Simulation summary

| crystal | space group | case | theory | remark | result |
|---|---|---|---|---|---|
| beta-Si3N4 | P6_3/m | palladium substituting for silicon, net magnetization 2 μB (q = -2), 1 μB (q = -3) | HSE06 hybrid DFT | - | configuration coordinate displacement ΔQ for the -2/-3 transition 5.87 amu^½ Å; largest shift in atomic position between the relaxed -2 and -3 charge states 0.66 Å |
| alpha-Al2O3 | R-3c | gallium substituting for aluminum, net magnetization 0 μB (q = 0), 1 μB (q = -1) | HSE06 hybrid DFT | one charge is never the lowest (negative U) | configuration coordinate displacement ΔQ for the 0/-1 transition 2.38 amu^½ Å; largest shift in atomic position between the relaxed 0 and -1 charge states 0.20 Å |
| diamond-cubic Ge | Fd-3m | Ti on Ge's site, net spin 1 μB at charge -1 and 2 μB at charge -2, in a metastable form at charge -1 | DD-r2SCAN | it has rearranged away from the named sites; a lower state was found; one charge would lose its carrier to a band; this level is far from its measurements | configuration coordinate displacement ΔQ for the -1/-2 transition 1.96 amu^½ Å; largest shift in atomic position between the relaxed -1 and -2 charge states 0.09 Å |
| baddeleyite-type HfO2 | - | cadmium substituting for hafnium, net magnetization 1 μB (q = +1), 0 μB (q = 0) | r2SCAN meta-GGA | the same atoms are lower as another defect | configuration coordinate displacement ΔQ for the +1/0 transition 2.27 amu^½ Å; largest shift in atomic position between the relaxed +1 and 0 charge states 0.19 Å |
| 4H-SiC | - | platinum substituting for silicon, Si_h site, net magnetic moment 3 μB when the charge is -1 and 2 μB when it is -2 | DD-r2SCAN | - | configuration coordinate displacement ΔQ for the -1/-2 transition 0.78 amu^½ Å; largest shift in atomic position between the relaxed -1 and -2 charge states 0.07 Å |
| Si | - | zirconium interstitial, net magnetization 2 μB (q = +2), 3 μB (q = +1) | HSE06 hybrid DFT | the spin is unsure | configuration coordinate displacement ΔQ for the +2/+1 transition 0.92 amu^½ Å; largest shift in atomic position between the relaxed +2 and +1 charge states 0.06 Å |
| alpha-quartz SiO2 | - | arsenic substituting for oxygen, net magnetization 1 μB (q = 0), 0 μB (q = -1) | HSE06 hybrid DFT | a lower state was found | configuration coordinate displacement ΔQ for the 0/-1 transition 1.86 amu^½ Å; largest shift in atomic position between the relaxed 0 and -1 charge states 0.13 Å |
| gallium nitride (GaN) | - | tantalum substituting for gallium, net magnetization 0 μB (q = +2), 1 μB (q = +1) | HSE06 hybrid DFT | - | configuration coordinate displacement ΔQ for the +2/+1 transition 1.80 amu^½ Å; largest shift in atomic position between the relaxed +2 and +1 charge states 0.10 Å |
| hexagonal La2O3 | P-3m1 | Mn on La's site, net spin 3 μB at charge +1 and 4 μB at charge 0, in a metastable form at charge 0 | r2SCAN meta-GGA | one charge is never the lowest (negative U) | configuration coordinate displacement ΔQ for the +1/0 transition 2.86 amu^½ Å; largest shift in atomic position between the relaxed +1 and 0 charge states 0.25 Å |
| beta-Ga2O3 | - | nitrogen interstitial, net magnetization 1 μB (q = +4), 0 μB (q = +3) | DD-r2SCAN | the same atoms are lower as another defect | configuration coordinate displacement ΔQ for the +4/+3 transition 2.87 amu^½ Å; largest shift in atomic position between the relaxed +4 and +3 charge states 0.21 Å |
| hafnium zirconium oxide (HfZrO4) | Pc | tungsten substituting for hafnium, net magnetization 1 μB (q = -5), 0 μB (q = -6) | HSE06 hybrid DFT | one charge is never the lowest (negative U); the same atoms are lower as another defect; an unsure charge correction | configuration coordinate displacement ΔQ for the -5/-6 transition 6.63 amu^½ Å; largest shift in atomic position between the relaxed -5 and -6 charge states 0.48 Å |
| gallium phosphide (GaP) | - | ruthenium substituting for gallium, net magnetization 1 μB (q = 0), 2 μB (q = -1) | r2SCAN meta-GGA | the spin is unsure | configuration coordinate displacement ΔQ for the 0/-1 transition 1.95 amu^½ Å; largest shift in atomic position between the relaxed 0 and -1 charge states 0.10 Å |
| m-ZrO2 | - | lithium substituting for zirconium, net magnetization 1 μB (q = -2), 0 μB (q = -3) | DD-r2SCAN | one charge is never the lowest (negative U) | configuration coordinate displacement ΔQ for the -2/-3 transition 2.46 amu^½ Å; largest shift in atomic position between the relaxed -2 and -3 charge states 0.28 Å |
| indium gallium zinc oxide (InGaZnO4) | P2/m | nitrogen substituting for oxygen neighboring an oxygen monovacancy, cation-ordered structure, O site coordinated by 2 Ga + 2 Zn (mean distance 1.99 Å) and O site coordinated by 2 Ga + 2 Zn (mean distance 2.03 Å), total magnetic moment 1 μB for q = 0 and 0 μB for q = -1 | DD-r2SCAN | one charge is never the lowest (negative U) | configuration coordinate displacement ΔQ for the 0/-1 transition 4.44 amu^½ Å; largest shift in atomic position between the relaxed 0 and -1 charge states 0.34 Å |
| an N dangling bond (backed by two Ga and one Al) near the interface of Si3N4 on the polar faces of Al0.25Ga0.75N | - | 1.0 Å into the Al0.25Ga0.75N from interface 2, the N face, (000-1), of Al0.25Ga0.75N against Si3N4 | HSE06 hybrid DFT | one site in one model; a metastable level; the defect moves or rebonds away from this site; a nearby site is lower; a lower state of another sort isn't counted; this method failed its lab check on Si and SiC; includes rebonding | configuration coordinate displacement ΔQ for the +1/0 transition 6.6 amu^½ Å |
| rutile (TiO2) | - | silver substituting for titanium, total spin moment of 1 μB in the 0 charge state and 0 μB in the -1 charge state, with a metastable structure in the 0 charge state | r2SCAN meta-GGA | the spin is unsure; depends on the cell's size | configuration coordinate displacement ΔQ for the 0/-1 transition 1.11 amu^½ Å; largest shift in atomic position between the relaxed 0 and -1 charge states 0.10 Å |
| N vacancy close to the GaN(0001)/Al2O3 interface | - | 6.1 Å inside GaN from its N-polar (000-1) interface with Al2O3 (interface 2), bonded to 4 Ga | HSE06 hybrid DFT | one site in one model; not converged with the cell's size; this method missed its lab check; includes rebonding | configuration coordinate displacement ΔQ for the +3/+1 transition 8.9 amu^½ Å |
| 2H-MoS2 | P6_3/mmc | molybdenum monovacancy, net magnetization 1 μB (q = -1), 0 μB (q = -2) | HSE06 hybrid DFT | the spin is unsure; an unsure charge correction | configuration coordinate displacement ΔQ for the -1/-2 transition 1.69 amu^½ Å; largest shift in atomic position between the relaxed -1 and -2 charge states 0.07 Å |
| zircon-type HfSiO4 | - | silicon monovacancy, total spin moment of 1 μB in the -3 charge state and 0 μB in the -4 charge state, with a metastable structure in the -3 charge state | r2SCAN meta-GGA | one charge is never the lowest (negative U); an unsure charge correction | configuration coordinate displacement ΔQ for the -3/-4 transition 2.15 amu^½ Å; largest shift in atomic position between the relaxed -3 and -4 charge states 0.08 Å |
| zinc-blende GaAs | F-43m | Pt on Ga's site, net spin 1 μB at charge 0 and 0 μB at charge -1 | DD-r2SCAN | the spin is unsure | configuration coordinate displacement ΔQ for the 0/-1 transition 3.66 amu^½ Å; largest shift in atomic position between the relaxed 0 and -1 charge states 0.16 Å |
| sinoite (Si2N2O) | - | hydrogen interstitial, net magnetization 1 μB (q = 0), 0 μB (q = -1) | HISS | one charge is never the lowest (negative U) | configuration coordinate displacement ΔQ for the 0/-1 transition 3.50 amu^½ Å; largest shift in atomic position between the relaxed 0 and -1 charge states 1.43 Å |
| oxygen vacancy near the a-HfO2/a-Al2O3 interface | - | 0.5 Å deep in the a-HfO2 layer measured from interface 2, bonded to 1 Al and 3 Hf | HSE06 hybrid DFT | one site in one model; not converged with the cell's size; this method missed its lab check; includes rebonding | configuration coordinate displacement ΔQ for the 0/-2 transition 21.2 amu^½ Å |
| bixbyite In2O3 | - | copper substituting for indium, 6-fold O-coordinated In site, mean distance 2.19 Å, total magnetic moment 2 μB for q = 0 and 1 μB for q = -1, metastable configuration for q = 0 | HISS | - | configuration coordinate displacement ΔQ for the 0/-1 transition 2.55 amu^½ Å; largest shift in atomic position between the relaxed 0 and -1 charge states 0.28 Å |
| O vacancy near the interface of SiO2 on the ±c polar faces of 4H-SiC | - | 2.6 Å into the a-SiO2 from interface 1, (0001) Si face of 4H-SiC in contact with SiO2, bonded to 2 Si | HSE06 hybrid DFT | one site in one model; not converged with the cell's size; this method missed its lab check; includes rebonding | configuration coordinate displacement ΔQ for the +2/0 transition 4.7 amu^½ Å |